Computed values

We ran PBEsol+DMFT on the (1 0 0) CaCoNiGe2 surface (#119) (film 5.9 angstroms in thickness) and found that its maximum PM-phase persistent d-shell moment is 0.541 Bohr magnetons, its largest instantaneous d-electron local moment is 1.431 Bohr magnetons and its mass enhancement m*/m is 1.548. We ran PBEsol+DMFT on Cu2NiO3 (#59) (remark: not the ground state) and found that its maximum PM-phase persistent d-shell moment is 1.870 Bohr magnetons and its largest instantaneous d-electron local moment is 1.903 Bohr magnetons. We ran PBEsol+DMFT on MnGaGe (#129) and found that its maximum PM-phase persistent d-shell moment is 2.475 Bohr magnetons and its largest instantaneous d-electron local moment is 2.944 Bohr magnetons. We ran PBEsol+DMFT on MoInF6 (#148) and found that its maximum PM-phase persistent d-shell moment is 2.882 Bohr magnetons and its largest instantaneous d-electron local moment is 2.973 Bohr magnetons. When substitutional Ni on the Al site (Ni_{Al}) in FeAlSi (#107) (1 out of 9) is calculated with PBEsol+DMFT, the maximum PM-phase persistent d-shell moment is 0.676 Bohr magnetons and the largest instantaneous d-electron local moment is 1.693 Bohr magnetons. We ran PBEsol+DMFT on substitutional vanadium on the Pt site (site 2 of 2) in ordered HfPtSe1.5Te2.5 (#1) (1 out of 4) and found that its maximum PM-phase persistent d-shell moment is 1.704 Bohr magnetons and its largest instantaneous d-electron local moment is 2.340 Bohr magnetons. We ran PBEsol+DMFT on Co3AgPd2Sb6 (#148) and found that its maximum PM-phase persistent d-shell moment is 0.233 Bohr magnetons, its largest instantaneous d-electron local moment is 1.355 Bohr magnetons and its mass enhancement m*/m is 1.292. When NbW4AlN6 (#156) is calculated with PBEsol+DMFT, the maximum PM-phase persistent d-shell moment is 0.169 Bohr magnetons and the largest instantaneous d-electron local moment is 1.626 Bohr magnetons. We ran PBEsol+DMFT on VMo2CrN4 (#156) and found that its maximum PM-phase persistent d-shell moment is 0.610 Bohr magnetons and its largest instantaneous d-electron local moment is 1.979 Bohr magnetons. When the neutral K self-interstitial (K_{i}) in KMnSbI6 (#149) (periodic cell with 27 atoms) is calculated with PBEsol+DMFT, the maximum PM-phase persistent d-shell moment is 4.861 Bohr magnetons and the largest instantaneous d-electron local moment is 4.875 Bohr magnetons. When delafossite PdCoO2 (R-3m) is calculated with PBEsol+DMFT, the maximum PM-phase persistent d-shell moment is 0.089 Bohr magnetons and the largest instantaneous d-electron local moment is 1.030 Bohr magnetons. We ran PBEsol+DMFT on Zr3Ni4As2Sb2 (#121) and found that its maximum PM-phase persistent d-shell moment is 0.000 Bohr magnetons and its largest instantaneous d-electron local moment is 0.987 Bohr magnetons.